crystal  system  method  remark  result
Ga-doped Si3Ge (P-4m2, 2.08% of Si sites substituted, 7.5×10²⁰ cm⁻³)  ordered alloy, periodic array of neutral dopants, site beside 2 Si and 2 Ge, at the undoped r2SCAN lattice, site symmetry mm2, no spin-orbit coupling  HSE06 on r²SCAN geometries  not checked against measurements; another form is close in energy, and other methods may prefer it  E_VBM − E_F of the pure host at equal hole concentration with a homogeneous compensating background charge 0.295 eV
Pca2₁ HfO2 with Zr on 25% of cation sites, the dopants filling neighbouring cation planes one after another along b  fully relaxed Hf24Zr8O64 supercell  DFT (r2SCAN)  -  tr(ε^S)/3 (static, relative) 22.6; ε_11^S (static, a = long axis) 19.9; static dielectric constant along b at fixed strain 24.7; κ along the polar axis c (static, fixed strain) 23.3